Computed values

tetragonal Fe<sub>2</sub>CuAl<sub>3</sub> (#123) (uniaxial [110] strain of -1.5%) was studied in r2SCAN, where its total magnetic moment per atom equals 0.03 μB per atom.

Within LDA, monoclinic CuNiO<sub>2</sub> (#12) (+1% equibiaxial strain in (001)) is found to have a total magnetic moment per atom of 0.24 μB per atom.

orthorhombic CoAu<sub>5</sub> (#65) was studied in HSE06 (remark: not the ground state), where its total magnetic moment per atom equals 0.34 μB per atom.

tetragonal CsLiMnTe<sub>2</sub> (#119) (ε<sub>biax</sub> = +1.6% in the (001) plane, all other strains zero) was studied in HSEsol (remark: not the ground state), where its total magnetic moment per atom equals 1.00 μB per atom.

Within r2SCAN+SOC, monoclinic MgFe<sub>2</sub>O<sub>3</sub> (#12) (remark: not the ground state) is found to have a total magnetic moment per atom of 0.00 μB per atom.

trigonal NbMoSe<sub>2</sub>Te<sub>2</sub> (#156) was studied in r2SCAN+rVV10 (remark: doubtful: two programs disagree under rVV10), where its total magnetic moment per atom equals 0.14 μB per atom.

rhombohedral PdMnO<sub>2</sub> (#166) (lattice parameters set to PdCoO<sub>2</sub> values) was studied in PBEsol, where its total magnetic moment per atom equals 0.53 μB per atom.

Within HSE06, hexagonal NiGaO<sub>3</sub> (#194) (-0.5% equibiaxial strain in (11-20)) is found to have a total magnetic moment per atom of 0.20 μB per atom.